LAK on r2SCAN geometries gives an O atom (bonded to 4 In; 3.24 Å from the defect) at interstitial H (charge -1; as a hydroxyl; nearest metals In at 2.5 Å, Zn at 2.5 Å, In at 2.6 Å, In at 2.7 Å and In at 3.0 Å) in amorphous In-Zn-O with In:Zn = 2:1 (remark: such values missed their lab check; a learned potential made the glass; it may ionize in a larger cell; metals trap two of the electrons, and in HSE06 such forms are almost never as stable as charge +1) a quadrupole coupling C_Q of ¹⁷O of -1.54 MHz.
DD-PBE0 on HSE06 geometries gives the Wᵢ defect in gallium(III) nitride (charge +1, spin 1/2, about Cs symmetry, nucleus: Ga with 4 N at 1.88 to 1.96 Å, 3.51 Å from the atom with the most spin) (remark: the isotropic part lacks core polarization) an isotropic ⁶⁹Ga hyperfine coupling a of 58.9 MHz and an axial ⁶⁹Ga hyperfine coupling b (A∥ = a + 2b) of 2.84 MHz.
HSE06 (relaxed in HSE06) + transition-state theory with r2SCAN prefactors predicts that interstitial H in amorphous In-Ga-Zn oxide (In:Ga:Zn = 1:2:1) (171-atom sample no. 5) (remark: a learned potential made the glass; the activation energy is too high, to judge by measurements; the highest saddle's energy is only estimated) has a log10 of the diffusivity's Arrhenius prefactor in cm²/s (charge +1, 100 to 400 °C) of -1.5.
r2SCAN gives a free-standing 1.11 nm thick (001) film of Al3Hf (space group I4/mmm) (D022 structure, 5 atomic layers, both faces Al-terminated) a relaxed interlayer spacing (layers 1 and 2 from the top) of 2.129 Å, a relaxed interlayer spacing (layers 2 and 3 from the top) of 2.171 Å and a relaxed interlayer spacing (layers 3 and 4 from the top) of 2.171 Å.
PBEsol gives O diffusion along the coincidence interface of Mo(110) with N-terminated TiN(111) (matched at 14:13 surface cells, rotated by 0.8°, TiN strained by 0.2% and -2.7%) (remark: the same calculation in r2SCAN missed its lab check; an idealized interface) an energy of the substitutional O above the most stable state of O there of 0.62 eV and an energy of the interstitial O above the most stable state of O there of 0.00 eV.
harmonic transition-state theory on rev-vdW-DF2 gives the reaction NO* → N* + O* on Al/Cu-terminated θ-CuAl2(101) (remark: this method missed its lab check on barriers; the surface itself rearranges) a log10 of the backward rate constant in s⁻¹ (300 °C, per site at unit coverages) of -15.2.
HSE06 gives a nearest-neighbor N_As–Ga_As pair in gallium(III) arsenide (charge 0, spin 1, about Cs symmetry, nucleus: As with 4 Ga at 2.45 to 2.47 Å, 4.02 Å from the atom with the most spin, mean of 2 alike, the lower in isotropic coupling's size of 2 such) (remark: the ground state is unsure; the isotropic part lacks core polarization; in a test radical the isotropic part was over 25% off the all-electron value) an isotropic ⁷⁵As hyperfine coupling a of 21.7 MHz and an axial ⁷⁵As hyperfine coupling b (A∥ = a + 2b) of 7.52 MHz.
r2SCAN+rVV10//rev-vdW-DF2 gives the reaction Ir(C2H4)2(Cp)* → Ir(C2H4)(Cp)* + C2H4* on Ir(211) precovered with 7.7 NH per nm² (supercell area of 1.82 nm²) (remark: the same calculation in rev-vdW-DF2 missed its lab check on clean surfaces' barriers; an adsorbate's ring lies on the surface, and has nearly left its metal; the barrier may be too high, as the path starts above the reactants' lowest state; DFT didn't follow the whole path) an activation barrier from the adsorbed reactant of 0.74 eV.
RPBE gives a nearest-neighbor V_Co–Wᵢ pair in cobalt disilicide (space group Fm3̄m) (in a hole beside the vacant site) (remark: not checked against measurements) a formation energy relative to that of off-center W on Co's site of -0.29 eV, a formation energy relative to that of W's most stable site (extreme Co-rich limit, where a native defect costs no energy) of 1.42 eV, a formation energy relative to that of W's most stable site (extreme Si-rich limit, where a native defect costs no energy) of 0.37 eV and a formation energy relative to that of W's most stable site (chemical potentials midway between their two extremes) of 0.83 eV.
r2SCAN molecular dynamics predicts that one impact of a neutral 15 eV Ar atom on Si(100)-(2×1), with one H on each dimer atom (incident along the normal, on a line that passes 1.92 Å from Si 1.2 Å below the top and 0.14 Å from Si 2.5 Å below the top, slab at 0 K, depths below the host's highest atom, negative above it) (remark: one trajectory, not a mean) has a gain in potential energy (at 1.3 fs) of -0.01 eV, a gain in potential energy (at 8.9 fs) of 0.03 eV, a gain in potential energy (at 16.6 fs) of 0.19 eV, a gain in potential energy (at 24.3 fs) of 0.81 eV, a gain in potential energy (at 32.4 fs) of 2.89 eV and a gain in potential energy (at 41.7 fs) of 7.31 eV.
r2SCAN with half a core hole predicts that an O atom (neighbours Zn at 1.88 Å (which has 3 O), In at 2.18 Å (5 O), In at 2.29 Å (6 O), In at 2.36 Å (6 O); 2.85 Å from the defect) at an O vacancy (charge +2; the missing O was bonded to 2 In and 1 Zn; nearest metals In at 2.4 Å, Zn at 2.5 Å, In at 2.6 Å, In at 3.3 Å and In at 3.6 Å) in amorphous indium gallium zinc oxide with an atomic ratio of In:Ga:Zn = 10:1:1 (remark: such values missed their lab check; a learned potential made the glass; the structure isn't a minimum in HSE06; includes a lasting rearrangement of the glass) has a shift of the onset of the O K-edge absorption (relative to the same atom without the defect) of -0.68 eV and a shift of the centroid of the O K-edge absorption (relative to the same atom without the defect) of -0.21 eV.
r2SCAN+rVV10 predicts that the reaction Si-O + NH3 → Si-NH2 + H-O of one molecule with one Si-O bond in a-SiOₓ (x = 1.5, Si₄₄O₆₆ model) (one representative site, d(Si–O) = 1.61 Å, ∠Si–O–Si = 165°, attacked Si bound to 4 O, leaving O to 2 Si) (remark: barely checked against measurements; the glass is a bond-switching model; probably about 0.2 eV too low, to judge by coupled cluster on molecules) has a transition-state energy (relative to the free gas and the empty glass) of 1.97 eV.